Crystal; Symmetry; Functional; Result
CsK2BO3; Pmmn; r²SCAN + SOC; "spin-splitting energy ΔE (VB) 0.00 meV; valence-band spin-splitting coefficient α 0.00 eV Å; SOC-induced conduction-band spin splitting 0.00 meV; spin-splitting coefficient α for conduction electrons 0.00 eV Å"
Rb2NbOF5; I4mm; r²SCAN + SOC; "spin-splitting energy ΔE (VB) 3 meV; SOC-induced conduction-band spin splitting 0.00 meV"